V_O + 2H defect close to the β-Ga2O3(-201)/amorphous SiO2 interface, site 1.0 Å deep in the β-Ga2O3 layer from interface 1
functional: HSE
remark: one site in one model; a metastable level; the passivant doesn't stay bonded at the defect; the defect moves or rebonds away from this site; its depth differs with its charge; this method missed its lab check
ε(+3/+2) above the β-Ga2O3 valence band maximum: 1.55 eV

C on O's site with added H near the interface of amorphous Al2O3 on β-Ga2O3(-201), site 3.4 Å deep in the β-Ga2O3 layer from interface 1
functional: TASK
remark: one site in one model; the same calculation in HSE06 missed its lab check
ε(+1/-1) above the β-Ga2O3 valence band maximum: 1.92 eV